First-principles data

1. CuPt-type GaAs0.5Sb0.5, +3% uniaxial deformation along [0001], cell otherwise fixed: LAK (remark: doubtful) density of states within about 0.2 eV of the Fermi level 0.007 states/eV per atom
2. SnZrBi2Br2, 2D form: HSE (remark: doubtful: this k-mesh is coarse for a metal) work function 4.59 eV